Computed values

initially bare Si(100), with buckled dimers (p(2×2)), then modified (added HBr: 6.8 per nm²), recoil ejection of H from the surface, kick along the outward normal to the H atom, which has 1 H-Si bond to the surface and lies 1.61 Å below the highest atom, 1.18 nm² cell at 0 K; r2SCAN molecular dynamics (remark: this method missed its lab check on differences between elements' cohesive energies); threshold energy for recoil ejection 3.95 eV; threshold recoil energy / frozen-atom removal energy 1.09
clean (001) face of ZrO₂ in the monoclinic phase, surface Zr atom (bonded to 5 O, and to S of the adsorbate; 0.8 Å below the adsorbate-free surface's top heavy atom) beside reacted EtSH (split into C2H5S (on Zr) and H (on O)), coverage 0.93 per nm²; PBEsol ΔSCF on r2SCAN+rVV10 geometries (remark: its lab check passed, but had no case like this; the surface is metastable, as it has a lower form; its calibration, in a metal, may not carry over; other products may be lower; less sure for a transition metal in a compound); Zr 3d5/2 BE (vs. E_vac of the adsorbate-free surface, one-point calibration to experiment) 186.70 eV